Simulation summary

cadmium(II) iodide, 2D sheet, parallel-stacked bilayer, I on top of I; DFT (LDA); E_vac − E_CBM 3.99 eV
CdCl2, sheet, two layers, turned 180°, Cl over Cd; PBE+D3(BJ); theoretical electronic band gap 3.75 eV
RuCoZnGe [F-43m]; DFT-PBEsol; theoretical electronic band gap 0.00 eV
RbLiSe [P4/nmm]; PBE+D3(BJ) (remark: doubtful: it includes the strain energy of another functional's geometry); ΔE_f -1.24 eV per atom